Computed values

Compound & Symmetry & Functional & Computed lowest direct bandgap [eV] \\
\hline
tetragonal VLaO4 & I41/a, #88 & GW (G0W0@r2SCAN) & 5.154 \\
rhombohedral KB2SbO6 & R-3, #148 & DD-PBE0 & 7.828 \\